Calculated properties

Compound  Space group  System  Functional  Remark  Overall reaction energy per atom removed [eV]
MgF2 bulk  P42/mnm  etch reaction MgF2(s) + H2O(g) → MgF(OH)(g) + HF(g)  rev-vdW-DF2//r²SCAN+rVV10  only r2SCAN+rVV10 has a lab check's verdict  4.49
(001)-oriented SnF4 surface  -  reaction Sn* + 4 F* + NMe3(g) → Sn vacancy + SnF4(NMe3)(g) at a top Sn atom (originally bonded to 6 F), cell area 1.65 nm²  rev-vdW-DF2//r²SCAN+rVV10  not checked against measurements  1.85
α-AlF3(01-12) with a single AlF3 ad-unit  -  reaction Al* + 3 F* + 3 CH3COOH(g) → Al(CH3COO)3(g) + 3 HF(g) at the added Al atom (originally bonded to 5 F), cell area 1.92 nm²  rev-vdW-DF2//r²SCAN+rVV10  r2SCAN+rVV10 missed its lab check on which materials etch  2.62
bulk LiF  Fm-3m  etch reaction LiF(s) + en(g) → LiF(en)(g) (en = ethylenediamine)  ωB97M-V//r²SCAN+rVV10  only r2SCAN+rVV10 has a lab check's verdict  1.57
HfF4 bulk  C2/c  etch reaction HfF4(s) + 3 Hacnac(g) → HfF(acnac)3(g) + 3 HF(g) (acnac = 4-iminopent-2-en-2-olate)  RPBE//r²SCAN+rVV10  only r2SCAN+rVV10 has a lab check's verdict  2.00
(01-12)-oriented InF3 surface  -  reaction In* + 3 F* + 3 CF3COOH(g) → In vacancy + In(CF3COO)3(g) + 3 HF(g) at a top In atom (originally bonded to 6 F), cell area 1.17 nm²  HSE06-D3(BJ)//r²SCAN+rVV10  r2SCAN+rVV10 missed its lab check on which materials etch  3.60
sixfold-coordinated site on ScF3(100)  -  reaction Sc* + 3 F* + 3 HCOOH(g) → Sc vacancy + Sc(HCOO)3(g) + 3 HF(g) at a top Sc atom (originally bonded to 6 F), cell area 1.62 nm²  r²SCAN+rVV10  this method missed its lab check on which materials etch; includes a rearrangement of the surface; the vacancy's form may be peculiar to r2SCAN+rVV10  4.19
GaF3(01-12) at its fivefold site  -  reaction Ga* + 3 F* + 3 iPrOH(g) → Ga vacancy + Ga(OiPr)3(g) + 3 HF(g) at a top Ga atom (originally bonded to 5 F), 2.01 nm² cell  r²SCAN+rVV10  this method missed its lab check on which materials etch  5.42
bare α-Al2O3(0001)  -  reaction Al* + 3 HCl(g) + 2 NMe3(g) → Al vacancy holding 3 H + AlCl3(NMe3)2(g) at a top Al atom (originally bonded to 3 O), 1.37 nm² cell  HSE06-D3(BJ)//r²SCAN+rVV10  not checked against measurements  -3.82
HfOF2 in the amorphous phase  -  reaction Hf* + 4 F* + 2 HI(g) → Hf vacancy + HfF2I2(g) + 2 HF(g) at a top Hf atom (originally bonded to 6 F), cell area 1.39 nm²  HSE06-D3(BJ)//r²SCAN+rVV10  r2SCAN+rVV10 missed its lab check on which materials etch; one site of one small amorphous model  2.99
ZnF2 bulk  P42/mnm  etch reaction ZnF2(s) + N2H4(g) → ZnF2(N2H4)(g)  r²SCAN+rVV10  -  1.74
CoCl2(10-14) with a single extra CoCl2 formula unit  -  reaction Co* + 2 Cl* + 2 H2(g) → CoH2(g) + 2 HCl(g) at the added Co atom (originally bonded to 4 Cl), cell area 1.49 nm²  HSE06-D3(BJ)//r²SCAN+rVV10  r2SCAN+rVV10 missed its lab check on which materials etch  4.57